Calculated properties

orthorhombic CuHf2BaP4 in Cmcm by DFT (r2SCAN) -> Cu–P nearest-neighbor distance 2.26 Å, Hf–P nearest-neighbor distance 2.62 Å, Ba–P nearest-neighbor distance 3.09 Å
rhombohedral Pd12Fe6V in R-3 by DFT (r2SCAN) -> Fe–Pd nearest-neighbor distance 2.63 Å, nearest-neighbour spacing d(Pd–Pd) 2.66 Å, V–Pd nearest-neighbor distance 2.73 Å
orthorhombic AlPtFe in Cmcm by DFT (r2SCAN) -> nearest-neighbour spacing d(Fe–Fe) 2.57 Å, Pt–Al nearest-neighbor distance 2.57 Å
tetragonal Ga2ZnCo2 in P4/mbm by DFT (r2SCAN) -> Co–Ga nearest-neighbor distance 2.41 Å, Co–Zn nearest-neighbor distance 2.47 Å